At the N12 level, Fe2LaBa3O9 in P-3m1 shows an average DOS within approximately ±0.4 eV of the Fermi level of 0.288 states/eV per atom, a near-E_F spin polarization of -91.99 % and a maximum spin magnetic moment on a single atom of 1.894 Bohr magnetons. At the vdW-DF2 level, a sheet of W2SeTe3 in P21/m (1 layer) shows a cleaving energy of 0.28 J m-2.